DFT results

Task: estimate the r²SCAN result for RaBrF [P4/nmm] (temperature: 300).
Answer: lattice thermal conductivity in its best direction at 300 K by the Boltzmann equation in r2SCAN 2.46 W/(m K), lattice thermal conductivity in its worst direction at 300 K by the Boltzmann equation in r2SCAN 1.45 W/(m K), ratio of the best direction's lattice thermal conductivity to the worst's at 300 K by the Boltzmann equation in r2SCAN 1.70, mean lattice thermal conductivity with one isotope of each element at 300 K by the Boltzmann equation in r2SCAN 2.13 W/(m K), mean width of the phonons, as a share of their frequency, at 300 K by the Boltzmann equation in r2SCAN 2.2 % and share of the lattice thermal conductivity that is tunnelling between modes at 300 K by the Boltzmann equation in r2SCAN 4 %

Task: estimate the r²SCAN result for tetragonal double perovskite barium yttrium tantalate (temperature: 300).
Answer: lattice thermal conductivity in its best direction at 300 K by the Boltzmann equation in r2SCAN 1.86 W/(m K), mean lattice thermal conductivity with one isotope of each element at 300 K by the Boltzmann equation in r2SCAN 1.73 W/(m K), share of the heat-carrying phonons' scattering that is by four-phonon collisions at 300 K by the Boltzmann equation in r2SCAN 17 % and free path beyond which half of the heat is carried at 300 K by the Boltzmann equation in r2SCAN 1.5 nm

Task: estimate the r²SCAN result for barium orthotellurate [P2_1/c] (temperature: 300).
Answer: lattice thermal conductivity in its best direction at 300 K by the Boltzmann equation in r2SCAN 0.72 W/(m K), mean lattice thermal conductivity with one isotope of each element at 300 K by the Boltzmann equation in r2SCAN 0.66 W/(m K), share of the heat-carrying phonons' scattering that is by four-phonon collisions at 300 K by the Boltzmann equation in r2SCAN 21 % and free path beyond which half of the heat is carried at 300 K by the Boltzmann equation in r2SCAN 1.0 nm

Q: What does r2SCAN+rVV10 give for K2PdAs2 [Cmcm] (temperature: 300)?
A: The lattice thermal conductivity in its best direction at 300 K by the Boltzmann equation in r2SCAN is 1.20 W/(m K), the mean lattice thermal conductivity with one isotope of each element at 300 K by the Boltzmann equation in r2SCAN is 0.93 W/(m K), the mean width of the phonons, as a share of their frequency, in r2SCAN with dispersion forces at 300 K is 4.2 %, the share of the lattice thermal conductivity that is tunnelling between modes in r2SCAN with dispersion forces at 300 K is 11 %, the share of the heat-carrying phonons' scattering that is by four-phonon collisions at 300 K by the Boltzmann equation in r2SCAN is 10 % and the free path beyond which half of the heat is carried at 300 K by the Boltzmann equation in r2SCAN is 17.9 nm.

Q: What does r2SCAN+rVV10 give for SrCdAsF [P4/nmm] (temperature: 300)?
A: The lattice thermal conductivity in its best direction at 300 K by the Boltzmann equation in r2SCAN is 3.25 W/(m K), the lattice thermal conductivity in r2SCAN with dispersion forces at 300 K in the worst direction is 1.95 W/(m K), the ratio of the lattice thermal conductivity in r2SCAN with dispersion forces at 300 K in the best direction to that in the worst is 1.7, the mean lattice thermal conductivity with one isotope of each element at 300 K by the Boltzmann equation in r2SCAN is 2.82 W/(m K), the mean width of the phonons, as a share of their frequency, in r2SCAN with dispersion forces at 300 K is 2.7 % and the share of the lattice thermal conductivity that is tunnelling between modes at 300 K by the Boltzmann equation in r2SCAN is 4 %.

Q: What does r²SCAN give for sodium perrhenate [I4_1/a] (temperature: 300)?
A: The lattice thermal conductivity in its best direction at 300 K by the Boltzmann equation in r2SCAN is 0.95 W/(m K), the mean lattice thermal conductivity with one isotope of each element at 300 K by the Boltzmann equation in r2SCAN is 0.92 W/(m K), the share of the heat-carrying phonons' scattering that is by four-phonon collisions at 300 K by the Boltzmann equation in r2SCAN is 20 % and the free path beyond which half of the heat is carried at 300 K by the Boltzmann equation in r2SCAN is 4.2 nm.

Task: estimate the r²SCAN result for delafossite copper aluminum oxide [R-3m] (temperature: 300, grain: 20).
Answer: lattice thermal conductivity in its best direction at 300 K by the Boltzmann equation in r2SCAN 75.89 W/(m K), lattice thermal conductivity in its worst direction at 300 K by the Boltzmann equation in r2SCAN 56.37 W/(m K), ratio of the best direction's lattice thermal conductivity to the worst's at 300 K by the Boltzmann equation in r2SCAN 1.35, mean lattice thermal conductivity with one isotope of each element at 300 K by the Boltzmann equation in r2SCAN 63.83 W/(m K), mean width of the phonons, as a share of their frequency, at 300 K by the Boltzmann equation in r2SCAN 2.0 % and share of the lattice thermal conductivity that is tunnelling between modes at 300 K by the Boltzmann equation in r2SCAN 0.0 %

Q: What does r²SCAN give for AuRhO2 [P6_3/mmc] (temperature: 300)?
A: The lattice thermal conductivity in its best direction at 300 K by the Boltzmann equation in r2SCAN is 79.59 W/(m K), the lattice thermal conductivity in its worst direction at 300 K by the Boltzmann equation in r2SCAN is 62.89 W/(m K), the ratio of the best direction's lattice thermal conductivity to the worst's at 300 K by the Boltzmann equation in r2SCAN is 1.27, the mean lattice thermal conductivity with one isotope of each element at 300 K by the Boltzmann equation in r2SCAN is 74.12 W/(m K), the mean width of the phonons, as a share of their frequency, at 300 K by the Boltzmann equation in r2SCAN is 0.4 % and the share of the lattice thermal conductivity that is tunnelling between modes at 300 K by the Boltzmann equation in r2SCAN is 0.0 %.

Task: estimate the r2SCAN+rVV10 result for Cs5LaTe8 [I-4] (temperature: 300).
Answer: lattice thermal conductivity in its best direction at 300 K by the Boltzmann equation in r2SCAN 0.25 W/(m K), lattice thermal conductivity in its worst direction at 300 K by the Boltzmann equation in r2SCAN 0.23 W/(m K), ratio of the best direction's lattice thermal conductivity to the worst's at 300 K by the Boltzmann equation in r2SCAN 1.11, mean lattice thermal conductivity with one isotope of each element at 300 K by the Boltzmann equation in r2SCAN 0.23 W/(m K), mean width of the phonons, as a share of their frequency, in r2SCAN with dispersion forces at 300 K 5.9 % and share of the lattice thermal conductivity that is tunnelling between modes in r2SCAN with dispersion forces at 300 K 40 %

Task: estimate the r²SCAN result for NaCaSb [F-43m] (temperature: 300).
Answer: lattice thermal conductivity in its best direction at 300 K by the Boltzmann equation in r2SCAN 5.39 W/(m K), mean lattice thermal conductivity with one isotope of each element at 300 K by the Boltzmann equation in r2SCAN 5.43 W/(m K), share of the heat-carrying phonons' scattering that is by four-phonon collisions at 300 K by the Boltzmann equation in r2SCAN 8 % and free path beyond which half of the heat is carried at 300 K by the Boltzmann equation in r2SCAN 29.4 nm

Q: What does r²SCAN give for ordered Cd0.5Zn0.5CO3 [P-1] (temperature: 300)?
A: The lattice thermal conductivity in its best direction at 300 K by the Boltzmann equation in r2SCAN is 2.45 W/(m K), the mean lattice thermal conductivity with one isotope of each element at 300 K by the Boltzmann equation in r2SCAN is 2.21 W/(m K), the share of the heat-carrying phonons' scattering that is by four-phonon collisions at 300 K by the Boltzmann equation in r2SCAN is 12 % and the free path beyond which half of the heat is carried at 300 K by the Boltzmann equation in r2SCAN is 17.9 nm.

Task: estimate the r²SCAN result for NaZnSb [Pnma] (temperature: 300).
Answer: lattice thermal conductivity in its best direction at 300 K by the Boltzmann equation in r2SCAN 1.84 W/(m K), lattice thermal conductivity in its worst direction at 300 K by the Boltzmann equation in r2SCAN 1.02 W/(m K), ratio of the best direction's lattice thermal conductivity to the worst's at 300 K by the Boltzmann equation in r2SCAN 1.80, mean lattice thermal conductivity with one isotope of each element at 300 K by the Boltzmann equation in r2SCAN 1.57 W/(m K), mean width of the phonons, as a share of their frequency, at 300 K by the Boltzmann equation in r2SCAN 2.8 % and free path beyond which half of the heat is carried at 300 K by the Boltzmann equation in r2SCAN 10.4 nm

Q: What does r²SCAN give for LiLuMgN2 [P3m1]?
A: The lattice thermal conductivity in its best direction at 300 K by the Boltzmann equation in r2SCAN is 11.06 W/(m K), the free path beyond which half of the heat is carried at 300 K by the Boltzmann equation in r2SCAN is 31.3 nm, the mean lattice thermal conductivity with one isotope of each element at 300 K by the Boltzmann equation in r2SCAN is 8.74 W/(m K) and the share of the heat-carrying phonons' scattering that is by four-phonon collisions at 300 K by the Boltzmann equation in r2SCAN is 7 %.

Task: estimate the r²SCAN result for lithium metatitanate [Cmc2_1] (temperature: 300).
Answer: lattice thermal conductivity in its best direction at 300 K by the Boltzmann equation in r2SCAN 15.99 W/(m K), lattice thermal conductivity in its worst direction at 300 K by the Boltzmann equation in r2SCAN 9.60 W/(m K), ratio of the best direction's lattice thermal conductivity to the worst's at 300 K by the Boltzmann equation in r2SCAN 1.67, mean lattice thermal conductivity with one isotope of each element at 300 K by the Boltzmann equation in r2SCAN 12.39 W/(m K), mean width of the phonons, as a share of their frequency, at 300 K by the Boltzmann equation in r2SCAN 1.5 % and share of the lattice thermal conductivity that is tunnelling between modes at 300 K by the Boltzmann equation in r2SCAN 3 %

Task: estimate the r²SCAN result for NaCaLaF6 [P3] (temperature: 300).
Answer: lattice thermal conductivity in its best direction at 300 K by the Boltzmann equation in r2SCAN 2.77 W/(m K), lattice thermal conductivity in its worst direction at 300 K by the Boltzmann equation in r2SCAN 2.00 W/(m K), ratio of the best direction's lattice thermal conductivity to the worst's at 300 K by the Boltzmann equation in r2SCAN 1.39, mean lattice thermal conductivity with one isotope of each element at 300 K by the Boltzmann equation in r2SCAN 2.26 W/(m K), mean width of the phonons, as a share of their frequency, at 300 K by the Boltzmann equation in r2SCAN 3.8 % and share of the lattice thermal conductivity that is tunnelling between modes at 300 K by the Boltzmann equation in r2SCAN 18 %

Task: estimate the r²SCAN result for Ti3Ru2CuSb3 [Imm2] (temperature: 300).
Answer: lattice thermal conductivity in its best direction at 300 K by the Boltzmann equation in r2SCAN 12.79 W/(m K), lattice thermal conductivity in its worst direction at 300 K by the Boltzmann equation in r2SCAN 11.19 W/(m K), ratio of the best direction's lattice thermal conductivity to the worst's at 300 K by the Boltzmann equation in r2SCAN 1.14, mean lattice thermal conductivity with one isotope of each element at 300 K by the Boltzmann equation in r2SCAN 12.15 W/(m K), mean width of the phonons, as a share of their frequency, at 300 K by the Boltzmann equation in r2SCAN 0.5 % and free path beyond which half of the heat is carried at 300 K by the Boltzmann equation in r2SCAN 68.3 nm

Task: estimate the r²SCAN result for Cu2BeSiS4 [I-42m].
Answer: lattice thermal conductivity in its best direction at 300 K by the Boltzmann equation in r2SCAN 10.48 W/(m K), free path beyond which half of the heat is carried at 300 K by the Boltzmann equation in r2SCAN 125.9 nm, mean lattice thermal conductivity with one isotope of each element at 300 K by the Boltzmann equation in r2SCAN 10.15 W/(m K) and share of the heat-carrying phonons' scattering that is by four-phonon collisions at 300 K by the Boltzmann equation in r2SCAN 11 %

Q: What does r²SCAN give for BiScO4 [Cmmm] (temperature: 300)?
A: The lattice thermal conductivity in its best direction at 300 K by the Boltzmann equation in r2SCAN is 32.25 W/(m K), the mean lattice thermal conductivity with one isotope of each element at 300 K by the Boltzmann equation in r2SCAN is 22.86 W/(m K), the share of the heat-carrying phonons' scattering that is by four-phonon collisions at 300 K by the Boltzmann equation in r2SCAN is 4 % and the free path beyond which half of the heat is carried at 300 K by the Boltzmann equation in r2SCAN is 55.5 nm.

Task: estimate the r2SCAN+rVV10 result for CsBaBi [Pnma] (temperature: 300).
Answer: lattice thermal conductivity in its best direction at 300 K by the Boltzmann equation in r2SCAN 0.89 W/(m K), lattice thermal conductivity in its worst direction at 300 K by the Boltzmann equation in r2SCAN 0.51 W/(m K), ratio of the best direction's lattice thermal conductivity to the worst's at 300 K by the Boltzmann equation in r2SCAN 1.73, mean lattice thermal conductivity with one isotope of each element at 300 K by the Boltzmann equation in r2SCAN 0.70 W/(m K), mean width of the phonons, as a share of their frequency, at 300 K by the Boltzmann equation in r2SCAN 2.0 % and share of the lattice thermal conductivity that is tunnelling between modes at 300 K by the Boltzmann equation in r2SCAN 9 %

Task: estimate the r²SCAN result for Zr3GeO8 [P-43m] (temperature: 300).
Answer: lattice thermal conductivity in its best direction at 300 K by the Boltzmann equation in r2SCAN 7.70 W/(m K), lattice thermal conductivity in its worst direction at 300 K by the Boltzmann equation in r2SCAN 7.70 W/(m K), ratio of the best direction's lattice thermal conductivity to the worst's at 300 K by the Boltzmann equation in r2SCAN 1.00, mean lattice thermal conductivity with one isotope of each element at 300 K by the Boltzmann equation in r2SCAN 7.79 W/(m K), mean width of the phonons, as a share of their frequency, at 300 K by the Boltzmann equation in r2SCAN 1.6 % and share of the lattice thermal conductivity that is tunnelling between modes at 300 K by the Boltzmann equation in r2SCAN 5 %

Task: estimate the r²SCAN result for Ca2LaSbO6 [Pc] (temperature: 300).
Answer: lattice thermal conductivity in its best direction at 300 K by the Boltzmann equation in r2SCAN 2.27 W/(m K), mean lattice thermal conductivity with one isotope of each element at 300 K by the Boltzmann equation in r2SCAN 2.22 W/(m K), share of the heat-carrying phonons' scattering that is by four-phonon collisions at 300 K by the Boltzmann equation in r2SCAN 15 % and free path beyond which half of the heat is carried at 300 K by the Boltzmann equation in r2SCAN 29.6 nm

Task: estimate the r²SCAN result for Y2CrO6 [C2/c] (temperature: 300).
Answer: lattice thermal conductivity in its best direction at 300 K by the Boltzmann equation in r2SCAN 1.97 W/(m K), lattice thermal conductivity in r2SCAN at 300 K in the worst direction 1.36 W/(m K), ratio of the lattice thermal conductivity in r2SCAN at 300 K in the best direction to that in the worst 1.4, mean lattice thermal conductivity with one isotope of each element at 300 K by the Boltzmann equation in r2SCAN 1.75 W/(m K), mean width of the phonons, as a share of their frequency, in r2SCAN at 300 K 5.4 % and share of the lattice thermal conductivity that is tunnelling between modes at 300 K by the Boltzmann equation in r2SCAN 31 %

Q: What does r²SCAN give for sodium iodate [Pnma] (temperature: 300)?
A: The lattice thermal conductivity in its best direction at 300 K by the Boltzmann equation in r2SCAN is 1.71 W/(m K), the mean lattice thermal conductivity with one isotope of each element at 300 K by the Boltzmann equation in r2SCAN is 1.56 W/(m K), the share of the heat-carrying phonons' scattering that is by four-phonon collisions at 300 K by the Boltzmann equation in r2SCAN is 15 % and the free path beyond which half of the heat is carried at 300 K by the Boltzmann equation in r2SCAN is 7.2 nm.

Q: What does r²SCAN give for NaTa(BO3)2 [R-3] (temperature: 300)?
A: The lattice thermal conductivity in its best direction at 300 K by the Boltzmann equation in r2SCAN is 8.32 W/(m K), the mean lattice thermal conductivity with one isotope of each element at 300 K by the Boltzmann equation in r2SCAN is 6.34 W/(m K), the share of the heat-carrying phonons' scattering that is by four-phonon collisions at 300 K by the Boltzmann equation in r2SCAN is 11 % and the free path beyond which half of the heat is carried at 300 K by the Boltzmann equation in r2SCAN is 26.1 nm.